DFT results

r2SCAN+U predicts that NiSO4 (nickel(II) sulfate) (#63) has a pressure derivative of the highest mode frequency of 4.1 cm-1/GPa, a Grüneisen parameter of the highest-frequency mode of 0.29, a lowest mode Grüneisen parameter γ_i, excluding modes below 50 cm-1 of 0.12 and a bulk modulus (K) of 88 GPa.